Computed values

Compound  Symmetry  Theory  Result
cryolite-type Na3FeF6  -  GGA-PBE  density 3.01 g/cm³; energy above competing phases -23 meV/atom; cohesive energy 4.08 eV/atom
ThRhBi  F-43m, no. 216  GGA-PBE  magnetic moment 0.00 μB per atom
Cs5Te2Cl  Cmcm, no. 63  GGA-PBE  magnetic moment 0.00 μB per atom
SiP2  R3, no. 146  r2SCAN+rVV10  formation energy 0.00 eV per atom
ThMn2SiC  Cmcm, no. 63  r²SCAN  density 8.08 g/cm³; energy above competing phases -83 meV/atom; cohesive energy 5.45 eV/atom; states at Fermi level 0.12 per eV per atom
Ag2ScVS4  C2/m  r²SCAN  largest atomic moment 1.72 μB; magnetisation 0.00 T; lead of parallel spins over the best other order -6 meV per magnetic atom
NaGeB3  Cm  r²SCAN  electronic permittivity by r2SCAN 7.64
W6Co6Si  R-3m  r²SCAN  density 15.11 g/cm³; cohesive energy 6.28 eV/atom; states at Fermi level 0.59 per eV per atom